## an isolated pair of neutral Ag and In atoms, lowest electronic state found, head-on collision, by centre-of-mass energy
scalar-relativistic ωB97M-V results
remark: not checked against measurements
distance of closest approach at 1 eV: 2.055 Å
distance of closest approach at 3 eV: 1.939 Å
distance of closest approach at 10 eV: 1.736 Å
distance of closest approach at 30 eV: 1.504 Å
distance of closest approach at 100 eV: 1.229 Å
distance of closest approach at 300 eV: 0.968 Å

## isolated system of one neutral hydrogen atom and one neutral zirconium atom, b = 0 trajectory on the lowest electronic state found, as a function of relative translational energy
scalar-relativistic LDA results
remark: not checked against measurements
distance of closest approach at 1000 eV: 0.181 Å
distance of closest approach at 3000 eV: 0.0960 Å

## isolated system of one neutral iodine atom and one neutral barium atom, b = 0 trajectory on the lowest electronic state found, as a function of relative translational energy
scalar-relativistic LDA results
remark: not checked against measurements
distance of closest approach at 1 eV: 2.240 Å
distance of closest approach at 3 eV: 2.153 Å
distance of closest approach at 10 eV: 1.963 Å
distance of closest approach at 30 eV: 1.699 Å
distance of closest approach at 100 eV: 1.343 Å
distance of closest approach at 300 eV: 1.032 Å

## isolated system of one neutral rubidium atom and one neutral tantalum atom, b = 0 trajectory on the lowest electronic state found, as a function of relative translational energy
scalar-relativistic CCSD(T) results
remark: not checked against measurements
distance of closest approach at 300 eV: 0.935 Å
distance of closest approach at 1000 eV: 0.688 Å

## isolated system of one neutral nickel atom and one neutral molybdenum atom, b = 0 trajectory on the lowest electronic state found, as a function of relative translational energy
scalar-relativistic CCSD(T) results
remark: not checked against measurements; less sure, as one determinant describes the pair poorly
distance of closest approach at 1 eV: 1.739 Å
distance of closest approach at 3 eV: 1.639 Å
distance of closest approach at 30 eV: 1.251 Å
distance of closest approach at 100 eV: 1.014 Å
distance of closest approach at 300 eV: 0.803 Å

## an isolated pair of neutral Cs and Pt atoms, lowest electronic state found, head-on collision, by centre-of-mass energy
scalar-relativistic r2SCAN results
remark: not checked against measurements
distance of closest approach at 300 eV: 1.029 Å
distance of closest approach at 1000 eV: 0.774 Å
distance of closest approach at 3000 eV: 0.570 Å

## isolated system of one neutral hydrogen atom and one neutral lithium atom, b = 0 trajectory on the lowest electronic state found, as a function of relative translational energy
scalar-relativistic LDA results
remark: not checked against measurements
distance of closest approach at 1 eV: 0.923 Å
distance of closest approach at 3 eV: 0.823 Å
distance of closest approach at 10 eV: 0.625 Å
distance of closest approach at 30 eV: 0.3897 Å
distance of closest approach at 100 eV: 0.1936 Å
distance of closest approach at 300 eV: 0.0947 Å

## isolated system of one neutral chromium atom and one neutral cobalt atom, b = 0 trajectory on the lowest electronic state found, as a function of relative translational energy
scalar-relativistic CCSD(T) results
remark: not checked against measurements; less sure, as one determinant describes the pair poorly
distance of closest approach at 1 eV: 1.725 Å
distance of closest approach at 3 eV: 1.517 Å

## an isolated pair of neutral Na and Pd atoms, lowest electronic state found, head-on collision, by centre-of-mass energy
scalar-relativistic r2SCAN results
remark: not checked against measurements
distance of closest approach at 1 eV: 1.838 Å
distance of closest approach at 3 eV: 1.686 Å
distance of closest approach at 10 eV: 1.454 Å
distance of closest approach at 30 eV: 1.224 Å
distance of closest approach at 100 eV: 0.960 Å
distance of closest approach at 300 eV: 0.720 Å

## isolated system of one neutral iron atom and one neutral lead atom, b = 0 trajectory on the lowest electronic state found, as a function of relative translational energy
scalar-relativistic ωB97M-V results
remark: not checked against measurements; lacks spin-orbit coupling, which matters here
distance of closest approach at 1 eV: 2.028 Å
distance of closest approach at 3 eV: 1.900 Å
distance of closest approach at 10 eV: 1.685 Å
distance of closest approach at 30 eV: 1.440 Å
distance of closest approach at 100 eV: 1.153 Å

## an isolated pair of neutral Ga and W atoms, lowest electronic state found, head-on collision, by centre-of-mass energy
scalar-relativistic MP2 results
remark: not checked against measurements; lacks spin-orbit coupling, which matters here; less sure, as one determinant describes the pair poorly
distance of closest approach at 10 eV: 1.623 Å

## isolated system of one neutral vanadium atom and one neutral germanium atom, b = 0 trajectory on the lowest electronic state found, as a function of relative translational energy
scalar-relativistic Hartree-Fock results
remark: not checked against measurements
distance of closest approach at 1 eV: 2.045 Å
distance of closest approach at 3 eV: 1.870 Å
distance of closest approach at 10 eV: 1.571 Å
distance of closest approach at 30 eV: 1.301 Å
distance of closest approach at 100 eV: 1.015 Å
distance of closest approach at 300 eV: 0.764 Å

## isolated system of one neutral phosphorus atom and one neutral zinc atom, b = 0 trajectory on the lowest electronic state found, as a function of relative translational energy
scalar-relativistic PBE0 results
remark: not checked against measurements
distance of closest approach at 1 eV: 1.829 Å
distance of closest approach at 3 eV: 1.665 Å
distance of closest approach at 10 eV: 1.432 Å
distance of closest approach at 30 eV: 1.177 Å
distance of closest approach at 100 eV: 0.899 Å
distance of closest approach at 300 eV: 0.690 Å

## isolated system of one neutral scandium atom and one neutral tungsten atom, b = 0 trajectory on the lowest electronic state found, as a function of relative translational energy
scalar-relativistic PBE0 results
remark: not checked against measurements; lacks spin-orbit coupling, which matters here
distance of closest approach at 1 eV: 1.732 Å
distance of closest approach at 3 eV: 1.649 Å
distance of closest approach at 10 eV: 1.495 Å
distance of closest approach at 30 eV: 1.302 Å
distance of closest approach at 100 eV: 1.059 Å

## isolated system of one neutral neon atom and one neutral rhenium atom, b = 0 trajectory on the lowest electronic state found, as a function of relative translational energy
scalar-relativistic LDA results
remark: not checked against measurements
distance of closest approach at 300 eV: 0.719 Å
distance of closest approach at 1000 eV: 0.514 Å
distance of closest approach at 3000 eV: 0.352 Å

## an isolated pair of neutral N and Zr atoms, lowest electronic state found, head-on collision, by centre-of-mass energy
scalar-relativistic LDA results
remark: not checked against measurements
distance of closest approach at 1000 eV: 0.4147 Å
distance of closest approach at 3000 eV: 0.2678 Å

## isolated system of one neutral zinc atom and one neutral lutetium atom, b = 0 trajectory on the lowest electronic state found, as a function of relative translational energy
scalar-relativistic PBE0 results
remark: not checked against measurements
distance of closest approach at 1000 eV: 0.650 Å
distance of closest approach at 3000 eV: 0.4743 Å

## isolated system of one neutral cobalt atom and one neutral copper atom, b = 0 trajectory on the lowest electronic state found, as a function of relative translational energy
scalar-relativistic ωB97M-V results
remark: not checked against measurements
distance of closest approach at 1000 eV: 0.528 Å
distance of closest approach at 3000 eV: 0.3771 Å

## isolated system of one neutral carbon atom and one neutral germanium atom, b = 0 trajectory on the lowest electronic state found, as a function of relative translational energy
scalar-relativistic LDA results
remark: not checked against measurements
distance of closest approach at 1 eV: 1.303 Å
distance of closest approach at 3 eV: 1.255 Å
distance of closest approach at 10 eV: 1.143 Å
distance of closest approach at 30 eV: 0.975 Å
distance of closest approach at 100 eV: 0.741 Å
distance of closest approach at 300 eV: 0.544 Å

## isolated system of one neutral carbon atom and one neutral hafnium atom, b = 0 trajectory on the lowest electronic state found, as a function of relative translational energy
scalar-relativistic ωB97M-V results
remark: not checked against measurements
distance of closest approach at 300 eV: 0.635 Å
distance of closest approach at 1000 eV: 0.4352 Å
distance of closest approach at 3000 eV: 0.2889 Å

## an isolated pair of neutral Ta atoms, lowest electronic state found, head-on collision, by centre-of-mass energy
scalar-relativistic Hartree-Fock results
remark: not checked against measurements
distance of closest approach at 300 eV: 0.973 Å
distance of closest approach at 1000 eV: 0.751 Å
distance of closest approach at 3000 eV: 0.573 Å

## isolated system of one neutral beryllium atom and one neutral silver atom, b = 0 trajectory on the lowest electronic state found, as a function of relative translational energy
scalar-relativistic r2SCAN results
remark: not checked against measurements
distance of closest approach at 1000 eV: 0.3603 Å
distance of closest approach at 3000 eV: 0.2233 Å

## isolated system of one neutral cobalt atom and one neutral lead atom, b = 0 trajectory on the lowest electronic state found, as a function of relative translational energy
scalar-relativistic r2SCAN results
remark: not checked against measurements; r2SCAN's free Co atom has a configuration that isn't the lowest in CCSD(T); lacks spin-orbit coupling, which matters here
distance of closest approach at 1 eV: 1.901 Å
distance of closest approach at 3 eV: 1.813 Å
distance of closest approach at 10 eV: 1.640 Å
distance of closest approach at 30 eV: 1.414 Å
distance of closest approach at 100 eV: 1.144 Å

## isolated system of one neutral beryllium atom and one neutral bromine atom, b = 0 trajectory on the lowest electronic state found, as a function of relative translational energy
scalar-relativistic CCSD(T) results
remark: not checked against measurements
distance of closest approach at 1 eV: 1.453 Å
distance of closest approach at 3 eV: 1.384 Å
distance of closest approach at 10 eV: 1.233 Å
distance of closest approach at 30 eV: 1.023 Å
distance of closest approach at 100 eV: 0.739 Å
distance of closest approach at 300 eV: 0.520 Å

## isolated system of one neutral cobalt atom and one neutral rubidium atom, b = 0 trajectory on the lowest electronic state found, as a function of relative translational energy
scalar-relativistic ωB97M-V results
remark: not checked against measurements
distance of closest approach at 1000 eV: 0.582 Å
distance of closest approach at 3000 eV: 0.4038 Å

## isolated system of one neutral bromine atom and one neutral rhenium atom, b = 0 trajectory on the lowest electronic state found, as a function of relative translational energy
scalar-relativistic r2SCAN results
remark: not checked against measurements
distance of closest approach at 300 eV: 0.923 Å
distance of closest approach at 1000 eV: 0.682 Å
distance of closest approach at 3000 eV: 0.505 Å

## isolated system of one neutral vanadium atom and one neutral krypton atom, b = 0 trajectory on the lowest electronic state found, as a function of relative translational energy
scalar-relativistic Hartree-Fock results
remark: not checked against measurements
distance of closest approach at 1 eV: 2.552 Å
distance of closest approach at 3 eV: 2.090 Å
distance of closest approach at 10 eV: 1.725 Å
distance of closest approach at 30 eV: 1.403 Å
distance of closest approach at 100 eV: 1.068 Å
distance of closest approach at 300 eV: 0.812 Å

## an isolated pair of neutral Ne and Ti atoms, lowest electronic state found, head-on collision, by centre-of-mass energy
scalar-relativistic MP2 results
remark: not checked against measurements
distance of closest approach at 1 eV: 1.974 Å
distance of closest approach at 3 eV: 1.648 Å
distance of closest approach at 10 eV: 1.364 Å
distance of closest approach at 30 eV: 1.107 Å
distance of closest approach at 100 eV: 0.810 Å
distance of closest approach at 300 eV: 0.589 Å

## isolated system of one neutral arsenic atom and one neutral strontium atom, b = 0 trajectory on the lowest electronic state found, as a function of relative translational energy
scalar-relativistic r2SCAN results
remark: not checked against measurements
distance of closest approach at 1000 eV: 0.617 Å
distance of closest approach at 3000 eV: 0.4337 Å

## isolated system of one neutral titanium atom and one neutral indium atom, b = 0 trajectory on the lowest electronic state found, as a function of relative translational energy
scalar-relativistic r2SCAN results
remark: not checked against measurements
distance of closest approach at 300 eV: 0.836 Å
distance of closest approach at 1000 eV: 0.605 Å
distance of closest approach at 3000 eV: 0.4178 Å

## isolated neutral V–V atom pair, b = 0 trajectory on the lowest electronic state found, as a function of relative translational energy
scalar-relativistic MP2 results
remark: not checked against measurements; far from CCSD(T), as second order isn't enough
distance of closest approach at 1 eV: 1.271 Å
distance of closest approach at 3 eV: 1.244 Å
distance of closest approach at 10 eV: 1.174 Å
distance of closest approach at 30 eV: 1.061 Å

## isolated system of one neutral cadmium atom and one neutral gold atom, b = 0 trajectory on the lowest electronic state found, as a function of relative translational energy
scalar-relativistic MP2 results
remark: not checked against measurements
distance of closest approach at 1 eV: 2.075 Å
distance of closest approach at 3 eV: 1.960 Å
distance of closest approach at 10 eV: 1.765 Å
distance of closest approach at 30 eV: 1.541 Å
distance of closest approach at 100 eV: 1.265 Å
distance of closest approach at 300 eV: 1.008 Å